CuGe₂As₃ (Cc) by Meep, on r2SCAN+rVV10 → contrast of the reticle's dense line/space pattern 92.5 %, two-pitch best-focus delta of the mask 10.3 nm
MoTi (Pm3̄m) by Meep, on r2SCAN → contrast of the reticle's dense line/space pattern 91.4 %, two-pitch best-focus delta of the mask 15.2 nm
Co₅CrTi₆ (Cmmm) by Meep, on r2SCAN → contrast of the reticle's dense line/space pattern 92.4 %, two-pitch best-focus delta of the mask 15.1 nm
NbCaN₂ (R3̄m) by Meep, on r2SCAN → contrast of the reticle's dense line/space pattern 99.6 %, two-pitch best-focus delta of the mask 11.2 nm
MgCdGe2As4 (I-4) by Meep, on r2SCAN with the gap of HSE06 → contrast of the reticle's dense line/space pattern 93.2 %, two-pitch best-focus delta of the mask 8.7 nm
Co2Ru (Fd-3m) by Meep, on r2SCAN → contrast of the reticle's dense line/space pattern 93.1 %, two-pitch best-focus delta of the mask 15.0 nm
HgLa₃O (Pm3̄m) by Meep, on r2SCAN → contrast of the reticle's dense line/space pattern 94.7 %, two-pitch best-focus delta of the mask 13.7 nm
hcp Ru (P63/mmc) by Meep, on r2SCAN → contrast of the reticle's dense line/space pattern 91.6 %, two-pitch best-focus delta of the mask 15.4 nm
CaFe2O4-type Ti₂NaO₄ by Meep, on r2SCAN → contrast of the reticle's dense line/space pattern 100 %, two-pitch best-focus delta of the mask 15.6 nm
IrZnSr₂O₆ (I4/m) by Meep, on r2SCAN with the gap of HSE06 → contrast of the reticle's dense line/space pattern 100 %, two-pitch best-focus delta of the mask 13.0 nm
Ru₃Ta₂Pu (P4/mmm) by Meep, on r2SCAN → contrast of the reticle's dense line/space pattern 91.4 %, two-pitch best-focus delta of the mask 9.9 nm
CaMg4Ag2 (P42/mnm) by Meep, on r2SCAN → contrast of the reticle's dense line/space pattern 95.8 %, two-pitch best-focus delta of the mask 20.8 nm